DFT results

At the r2SCAN+rVV10 level, the (11-20) surface of LaNiO6I (space group P312) (slab thickness = 5.2 Å) shows an ionization potential of 6.21 eV. According to r2SCAN, a Bi substitutional on Ti (Bi_Ti) (site 2 of 2) in TiAl3 (space group I4/mmm) (doped with 25% bismuth) has a lattice constant a of 3.896 Å, a lattice constant c of 36.72 Å, a mean distance from the doped site to its 12 nearest neighbours of 3.403 Å and a change in volume per atom of 11.70 %. At the SCAN level, Ta4NiPt3Si4 (space group P-43m) (remark: doubtful: it includes the strain energy of another functional's geometry) shows a formation energy of -0.49 eV/atom. According to r2SCAN, Mg2Au3AgHg3 (space group Cm) has a formation energy of -0.20 eV/atom. According to HISS, the neutral Fe vacancy (V_Fe) in FeMn2S4 (space group Cm) (28-atom supercell) has a net spin moment of the cell of 1.992 μB and a largest spin moment on one atom of 4.119 μB. At the WC level, Li substituting for Pt in L12 Pt3Ag (space group Pm-3m) (16.7% Li) shows a density of states within about 0.4 eV of the Fermi level of 0.691 states/eV per atom. At the HSE06 level, CaCo2BP (space group I4mm) shows a density of states within about 0.2 eV of the Fermi level of 0.212 states/eV per atom. At the r2SCAN level, a Si substitutional on Ga (Si_Ga) (site 2 of 3) in HfRh4Ga3 (space group P4/mmm) (1 in every 12 substituted) shows a substitution energy of 0.41 eV. According to r2SCAN+rVV10, YAgOSe (space group R-3m) has an electron effective mass of 0.35 m_e. According to r2SCAN, Co6Mg3AlSi2 (space group Immm) has a density of 6.149 g/cm³, a mean distance to the nearest neighbour of 2.439 Å, a lattice constant a of 4.018 Å, a lattice constant b of 5.687 Å, a lattice constant c of 12.04 Å and a mean distance from Si to its 8 nearest neighbours of 2.440 Å. At the PBEsol+SOC level, Mn2V2Cr3Ru (space group Pmmm) (remark: doubtful) shows a magnetic moment of 0.22 μB/atom. At the HSE06 level, a H substitutional on O (H_O) (5-fold site) in Sr3SiO5 (space group P4/ncc) (1 in every 20 substituted) shows a substitution energy of 6.23 eV.